With PBEsol on HSE06 geometries, we obtain for a Ga-on-As antisite in AsGa (charge +1, spin 3/2, about Td symmetry, nucleus: As with 4 Ga at 2.45 Å, 6.95 Å from the atom with the most spin, mean of 12 alike) (remark: the ground state is unsure) a C_Q(⁷⁵As) of 3.73 MHz and a Voronoi atomic spin population ρ of 0.005 electrons. Calculations on an As atom occupying a Si lattice site adjacent to a N atom occupying an O lattice site in low quartz (O2Si) (charge +1, spin 1/2, about C1 symmetry, nucleus: As with 3 O at 1.68 Å and 1 N at 1.76 Å, part of the defect, 1.76 Å from the atom with the most spin) with PBEsol on HSE06 geometries yield a C_Q(⁷⁵As) of -47.8 MHz and a Voronoi atomic spin population ρ of 0.003 electrons.